First-principles data

When Tl2InGaSe4 [I-42m] is calculated with DFT (r2SCAN), the enthalpy of mixing ΔH_mix from the I4/mcm end members TlInSe2 and TlGaSe2 is 1.047 meV per atom.